First-principles data

Task: estimate the HSE result for AgAuSe2 (space group C2/m, monoclinic).
Answer: computed energy gap 0.00 eV

Task: estimate the HSE result for SrMg4Sc (space group F-43m) (+2.4% uniaxial strain along [110]) (remark: without LO-TO splitting).
Answer: maximum zone-center phonon frequency (no LO-TO splitting) 313 cm-1

Task: estimate the PET-MAD-S 1.6+D3(BJ) (machine-learned potential) result for Bi2OS2 (space group P4/nmm, tetragonal).
Answer: mean atomic volume 21.6 Å³/atom

Q: What does PET-OMat-S (machine-learned potential) give for LiAgGa2Te4 (space group I-4) (+3.6% uniaxial strain along [110], other dimensions held)?
A: The strain energy Es is 6.500 meV/atom and the axial stress under uniaxial loading (tensile positive) is 1.768 GPa.

Q: What does BEEF-vdW give for MgThI2Br4 (space group C2/m, monoclinic)?
A: The hole effective mass (harmonic mean over directions) is 2.612 m0, the max. Γ phonon freq. (computed cell) is 257.6 cm-1 and the mixing energy relative to MgThI6 and MgThBr6 in the P-31m structure is 2.800 meV/atom.

Q: What does optB88-vdW give for Ti2VAg (space group P4_2/mmc, tetragonal)?
A: The ΔHf is 0.09 eV per atom.

Q: What does GGA-PBEsol give for NbNi2 (space group Immm, orthorhombic) (using the NbPt2 cell parameters)?
A: The computed energy gap is 0.00 eV.

Q: What does r²SCAN give for NbMoSi2 (space group Imm2, orthorhombic)?
A: The mean atomic volume is 16.0 Å³/atom.

Task: estimate the GGA-PBEsol result for Y2IrCuC (space group P4/mmm, tetragonal).
Answer: electronic density of states near the Fermi level (within about 0.2 eV) 0.311 states/eV per atom, VRH shear modulus G 63.55 GPa, Young's modulus (Voigt–Reuss–Hill average) 163.3 GPa, elastic stiffness constant C11 225.3 GPa, elastic stiffness constant C12 33.34 GPa and elastic stiffness constant C13 54.41 GPa

Q: What does rVV10 give for VPt2S3Se3 (space group P3m1, trigonal)?
A: The ΔHf is -0.49 eV per atom.

Task: estimate the r2SCAN+rVV10 result for ZrZnCu (space group P-6m2) (remark: doubtful).
Answer: in-plane Drude plasma frequency 3.262 eV

Q: What does GGA-PBEsol give for Ag2Na3H5 (space group C2/m) (remark: doubtful)?
A: The hole effective mass (harmonic mean over directions) is 0.786 m0.

Task: estimate the r²SCAN result for Zr3Rh2PdAl3 (space group P-62m, hexagonal).
Answer: mean atomic volume 17.3 Å³/atom

Task: estimate the SCAN result for ordered ScMg0.5Zn0.5 (space group P4/mmm, tetragonal).
Answer: electronic density of states near the Fermi level (within about 0.2 eV) 0.933 states/eV per atom

Task: estimate the PET-OMat-S (machine-learned potential) result for Hf3ZrZn2N2 (space group Cm, monoclinic).
Answer: ΔHf -1.01 eV per atom

Q: What does r²SCAN give for Sc2SiTe (space group R-3m, rhombohedral) (biaxially strained by -1% in the (10-10) plane)?
A: The strain perpendicular to the (10-10) plane is 0.769 %.